solid C6H18Cl2NSbSi2 (SMILES C[Si](C)(C)[N]([Sb]([Cl])[Cl])[Si](C)(C)C), molecular crystal, space group P-1, 4 formula units per primitive cell by rev-vdW-DF2 → average Sb–Cl bond length 2.467 Å, average Sb–N bond length 2.024 Å, average Si–N bond length 1.784 Å, average Si–C bond length 1.880 Å, smallest intermolecular Sb–Cl separation 3.20 Å, smallest intermolecular Cl–H separation 2.59 Å